First-principles data

compound  space group  case  theory  remark  surface energy [J m-2]
CoPd intermetallic  C2/m, #12  (100) surface plane, 17.4 Å film  MEAM (force field)  -  1.83
ordered InP0.8Sb0.2  R3m, #160  (11-20) surface plane, 4.2 Å film  PET-OMAD-S+D3(BJ) (machine-learned potential)  -  0.73
sodium bismuthide  Fm-3m, #225  (110) surface plane, 5.4 Å film  rev-vdW-DF2  doubtful: it includes the strain energy of another functional's geometry  0.35
Ru2PtNi intermetallic  P4mm, #99  (110) surface plane, 9.5 Å film  DFT (PBE)  -  2.47
indium gallium aluminum nitride (In2GaAlN4)  P3m1, #156  (11-20) surface plane, 6.7 Å film  DFT (PBE)  -  1.25
scheelite-type zirconium orthosilicate  -  (001) surface plane, 7.8 Å film  DFT (PBE)  doubtful: it includes the strain energy of another functional's geometry  0.84
ordered Sc0.75In0.25N  P2_1/m, #11  (010) surface plane, 8.1 Å film  DFT (PBE)  -  2.31
ordered In0.5Ga0.5N  Pmc2_1, #26  (010) surface plane, 5.8 Å film  DFT (PBE)  doubtful: it includes the strain energy of another functional's geometry  1.34
vanadium boride (V3B2)  P4/mbm, #127  (100) surface plane, 8.6 Å film  r2SCAN meta-GGA  doubtful: it includes the strain energy of another functional's geometry  4.14
L12 LaTl3  Pm-3m, #221  (111) surface plane, 5.5 Å film  DFT (PBEsol)  -  0.71
orthorhombic strontium zirconium oxide  Pnma, #62  (001) surface plane, 11.5 Å film  SevenNet-l3i5 (machine-learned potential)  -  1.02
HfZrNbN3  I4mm  (110) surface, 6.7 Å film  PET-OMat-S (machine-learned potential)  -  1.15